Computed values

Calculations on W2SeTe3 in P-3m1 with vdW-DF-cx (remark: doubtful: it includes the strain energy of another functional's geometry) yield an energy difference ΔE with respect to the P3m1 arrangement having 7% dissimilar-atom pairs of 1.306 meV per atom.